Simulation summary

compound & symmetry & case & functional & result \\
\hline
cubic Ga12Mn & Im-3 & - & MACE-MPA-0 (machine-learned potential) & volume 17.6 Å³/atom \\
CoNbTi2 & - & (110) surface slab, ~8 Å thick, indexed on the ordered crystal's axes & LDA & work function 3.79 eV \\